* diamond cubic silicon, Yᵢ center, charge +2, spin 1/2, about C3v symmetry, nucleus: Si with 4 Si at 2.31 to 2.54 Å and 1 Y at 2.55 Å, 2.55 Å from the atom with the most spin: hybrid DFT (HSE06) (remark: the isotropic part lacks core polarization) smallest-magnitude principal value of the ²⁹Si hyperfine tensor -98.4 MHz, ²⁹Si principal hyperfine coupling constant (intermediate in magnitude) -98.4 MHz, ²⁹Si HF tensor principal value Aii (largest in magnitude) -111 MHz